First-principles data

We ran SCAN on CaGeSe$_2$O$_8$ (space group R$\bar{3}$m, No. 166) (on the lattice of CaGeS2O8) and found that its hole effective mass m$_h$* harmonically averaged over directions is 1.681 mₑ.